Computed values

Task: estimate the DFT-PBEsol result for Al1 Bi1 O3 [C2/m] (+1% biaxial strain in the (001) plane) (remark: doubtful).
Answer: harmonic average of the effective mass of holes over crystal directions 2.322 m0

Q: What does GLLB-SC give for akimotoite (MgSiO3) [R-3] (-4.5% uniaxial strain along [1-100])?
A: The harmonic average of the effective mass of holes over crystal directions is 1.575 m0.

Q: What does DFT-PBEsol give for Cl5 Mo1 O1 Rb2 [I4mm]?
A: The harmonic average of the effective mass of holes over crystal directions is 2.146 m0 and the maximum spin magnetic moment on a single atom is 0.807 μ_B.

Q: What does TPSS give for Cl1 F1 Rb1 [I4/mmm] (remark: doubtful)?
A: The harmonic average of the effective mass of holes over crystal directions is 4.289 m0.

Task: estimate the DFT (r2SCAN) result for HoLa2O4Cl [P4/mmm].
Answer: harmonic average of the effective mass of holes over crystal directions 1.545 m0 and maximum spin magnetic moment on a single atom 3.893 μ_B

Q: What does DFT-PBEsol give for Al8 As3 P1 Sb4 [C2] (+1.5% uniaxial strain along [010], other dimensions held)?
A: The harmonic average of the effective mass of holes over crystal directions is 0.210 m0.

Task: estimate the revTPSS result for tricopper phosphide (Cu3P) [Pm-3m].
Answer: harmonic average of the effective mass of holes over crystal directions 0.697 m0

Task: estimate the DFT-PBEsol result for Ga5N2P2As [Imm2] (-2% uniaxial strain along [010]) (remark: doubtful: the gap is so narrow that the bands may be inverted).
Answer: harmonic average of the effective mass of holes over crystal directions 0.121 m0

Q: What does hybrid DFT (HSE06) give for PbCO3 [Pmmn] (at 8 GPa) (remark: doubtful)?
A: The harmonic average of the effective mass of holes over crystal directions is 2.194 m0.

Q: What does MN12-L give for Br1 I1 N2 Zr2 [Pmm2] (remark: doubtful)?
A: The harmonic average of the effective mass of holes over crystal directions is 0.498 m0.

Q: What does DFT (r2SCAN) give for H2 Li2 O1 S1 [P1] (P1 order with 58% unlike pairs)?
A: The harmonic average of the effective mass of holes over crystal directions is 1.115 m0 and the energy relative to the Pmn21 ordering is 24.17 meV/atom.

Q: What does DFT (r2SCAN) give for B1 Ir1 O3 [R-3c] (remark: doubtful)?
A: The harmonic average of the effective mass of holes over crystal directions is 3.287 m0.

Q: What does DFT (r2SCAN) give for lithium aluminum disulfide (LiAlS2) [R-3m] (remark: doubtful)?
A: The harmonic average of the effective mass of holes over crystal directions is 0.801 m0.

Q: What does DFT (r2SCAN) give for C4 Si3 [C2/m] (+3% shear strain between [100] and [010])?
A: The harmonic average of the effective mass of holes over crystal directions is 0.429 m0, the strain energy E_s is 5.738 meV/atom and the τ is 6.137 GPa.

Task: estimate the DFT (r2SCAN) result for Ca2ZnS3 [P-3m1].
Answer: harmonic average of the effective mass of holes over crystal directions 0.602 m0, Voigt–Reuss–Hill shear modulus 17.38 GPa, E_VRH 48.18 GPa, C11 100.8 GPa and C12 67.04 GPa

Q: What does rVV10 give for C6H2Cl2O4 [P21/c] (at 3 GPa)?
A: The harmonic average of the effective mass of holes over crystal directions is 2.293 m0.

Q: What does DFT (LDA) give for Ge1 Mg2 O4 Zn1 [C2/m]?
A: The harmonic average of the effective mass of holes over crystal directions is 1.589 m0.

Task: estimate the mTASK result for MgMnSe2 [P-4m2] (+2% biaxial strain in the (001) plane, other dimensions held).
Answer: harmonic average of the effective mass of holes over crystal directions 0.520 m0

Q: What does r²SCAN+D3(BJ) give for C16H6Cl2N4 [P21/c] (at 6 GPa)?
A: The harmonic average of the effective mass of holes over crystal directions is 1.670 m0.

Task: estimate the DFT-PBEsol result for Be2 Cd2 Se1 Te3 [P3m1].
Answer: harmonic average of the effective mass of holes over crystal directions 0.268 m0, Voigt–Reuss–Hill shear modulus 20.10 GPa, E_VRH 53.00 GPa, C11 67.71 GPa and C12 35.03 GPa

Q: What does r²SCAN+D3(BJ) give for Nb2 S10 Sn3 [C2/m] (+1.5% shear strain between [010] and [100]) (remark: doubtful)?
A: The harmonic average of the effective mass of holes over crystal directions is 0.893 m0.

Task: estimate the MN12-SX result for Mg1 O6 Sc2 Si1 [R-3] (remark: doubtful).
Answer: harmonic average of the effective mass of holes over crystal directions 1.104 m0

Task: estimate the TASK result for chlorine azide (N3Cl) [Cmc21] (remark: doubtful).
Answer: harmonic average of the effective mass of holes over crystal directions 7.154 m0

Task: estimate the DFT (LDA) result for Al1 B1 N2 [Pca21].
Answer: harmonic average of the effective mass of holes over crystal directions 0.649 m0

Q: What does DFT (r2SCAN) give for Ba2SrLu4O9 [R32]?
A: The harmonic average of the effective mass of holes over crystal directions is 1.044 m0.

Task: estimate the DFT (LDA) result for B1 Cu1 S2 [P21] (+1.5% uniaxial strain along [001], other dimensions held).
Answer: harmonic average of the effective mass of holes over crystal directions 1.692 m0

Task: estimate the DFT (r2SCAN) result for O3 Ta1 Tl1 [Fd-3m].
Answer: harmonic average of the effective mass of holes over crystal directions 0.768 m0

Task: estimate the DFT (LDA) result for Se5 Te3 W4 [Cm] (+2.4% uniaxial strain along [010]).
Answer: harmonic average of the effective mass of holes over crystal directions 0.934 m0

Task: estimate the DFT-PBEsol result for Y2MnZrS6 [R3].
Answer: harmonic average of the effective mass of holes over crystal directions 0.874 m0 and maximum spin magnetic moment on a single atom 4.156 μ_B

Task: estimate the HSE06+D3(BJ) result for C3H6N8 [P-1] (at 4 GPa) (remark: doubtful).
Answer: harmonic average of the effective mass of holes over crystal directions 2.870 m0

Q: What does DFT (r2SCAN) give for Ba5 O14 Sr1 Ti4 [Amm2] (at 3 GPa) (remark: doubtful)?
A: The harmonic average of the effective mass of holes over crystal directions is 1.404 m0.

Q: What does DFT (r2SCAN) give for K2CdSiTe4 [Fmm2] (+1.5% biaxial strain in the (010) plane)?
A: The harmonic average of the effective mass of holes over crystal directions is 0.650 m0, the strain energy E_s is 2.093 meV/atom and the mean biaxial stress (tension positive) is 0.649 GPa.